monoclinic ZrO2, Cu_{Zr}, charge +1, spin 1, about C1 symmetry, nucleus: Zr with 7 O at 2.04 to 2.36 Å, 2.36 Å from the atom with the most spin
functional: DD-PBE0 on HSE06 geometries
remark: hardly checked against measurements for such a metal; a lower, rearranged state exists; the isotropic part lacks core polarization
b(⁹¹Zr) (axial hf coupling, A∥ = a + 2b): -0.30 MHz

gaseous WOBr3, name: tribromooxotungsten
functional: CCSD(T)//ωB97X-D3(BJ)
remark: not checked against measurements
vertical ionization potential: 8.00 eV
adiabatic IP: 7.75 eV
EA (vertical): 2.15 eV
electron affinity E(optimized neutral) − E(optimized anion): 2.55 eV
E(neutral) − E(anion) at the anion's equilibrium geometry: 2.74 eV

wurtzite GaN with 33.3% In on the cation sublattice, film orientation (0001), -2% biaxial strain, single quasi-random Ga32In16N48 supercell, lowest unconstrained path located for switching 48 formula units
functional: r2SCAN
remark: not checked against measurements
ferroelectric switching energy barrier: 110.2 meV per formula unit

self-trapped holes (a peroxide at charge +2) in amorphous In-Zn oxide (In:Zn = 2:1), on atoms within a few Å of an O site at the top of the valence band, originally bonded to Zn at 1.88 Å, Zn at 1.90 Å, In at 2.05 Å, Fermi level at the conduction band minimum, against the perfect film
functional: DD-PBE0
remark: a learned potential made the glass; not checked against measurements, and a related check on crystals missed; one site in one model
ΔE_f (charge +2): 2.66 eV

monoclinic HfO2 in #14, La_{Hf}, charge +1, spin 1, about C1 symmetry, nucleus: Hf with 7 O at 2.02 to 2.45 Å, 2.05 Å from the atom with the most spin
functional: HSE06
remark: a lower, rearranged state exists; the isotropic part lacks core polarization
¹⁷⁷Hf isotropic hyperfine parameter a_iso: -11.5 MHz
¹⁷⁷Hf anisotropic hyperfine parameter b (A∥ = a + 2b): -0.50 MHz

TaN in Fm-3m, randomly placed Cl atoms on N sites, 5.8 per 100 lattice sites, or 12% of the N sites
functional: r²SCAN on PBEsol geometries
remark: the perfect host distorts too; the lattice partly rebuilt itself on relaxing; a cell changed shape, which a film might not allow
N(E_F): 0.28 states/(eV atom)

otherwise clean Si(001)-2×1, with its top layer of Ge, reaction SnH2* → Sn* + H2(g) (elimination from an adsorbed fragment; the group's H leaves with one of its own H atoms) bridging neighbouring atoms of two dimers in one row (Ge and Ge), 2.36 nm² cell
functional: r²SCAN+rVV10
remark: not checked against measurements; the initial surface has a lower form; the surface rearranged as it relaxed
reaction energy with products at infinite separation: -0.21 eV
ΔE_r to the adsorbed product state, prior to desorption: -0.29 eV

bare Cu(111), reaction Hf(OtBu)4 → C16H35HfO4* + H* (by C-H scission; Hf(OtBu)4 = tetrakis(tert-butoxo)hafnium) at a full inhibitor layer of butanethiol (bound by BuSH → C4H9S* + ½ H2; 6.1 per nm²), 1.48 nm² cell
functional: optB88-vdW//r²SCAN+rVV10
remark: not checked against measurements; a surface atom is drawn up, over an unknown barrier; from a constrained structure, not a true saddle
apparent activation energy relative to the separated reactants: 3.18 eV
E_TS − E_IS, with the adsorbed state as initial state (IS): 4.08 eV
change in transition-state energy due to the inhibitor (inhibited − uninhibited, most favorable site on each): 3.03 eV

Ta in #229, Se_{Ta}
functional: RPBE + defect scattering theory
dρ_0/dc (c → 0): 6.68 μΩ cm per at.%

w-AlN with 6.25% O on the anion sublattice and 2.08% compensating vacancies on the cation sublattice, (0001) film, ε_biaxial = -1%, Al47N45O3 per cell
functional: LDA
remark: the same calculation in r2SCAN+rVV10 missed its lab check
ion-clamped dielectric constant perpendicular to c: 4.32
extraordinary component of the high-frequency dielectric tensor, E ∥ c: 4.54

α-cristobalite SiO2(101) slab with single (Q3) silanols at a coverage of 4.9 nm⁻², C atom (in C4H11OSi; bonded to 3 H and Si; one of 2 alike) of the adsorbed product of the step O-H* + SiMe3(OEt) → O-SiMe2(OEt)* + CH4, θ = 0.61 nm⁻²
functional: PBEsol ΔSCF on r²SCAN+rVV10 geometries
remark: not checked against measurements; the product may have lower forms
core-level C 1s binding-energy shift (relative to C bonded to 3 H and Si in gaseous SiMe3(OEt)): 0.30 eV

decomposition of adsorbed CHOH to adsorbed CH and adsorbed OH on the Mo(110) surface
functional: r²SCAN+rVV10//rev-vdW-DF2
remark: the same calculation in rev-vdW-DF2 missed its lab check
reaction barrier measured from the adsorbed reactant: 0.21 eV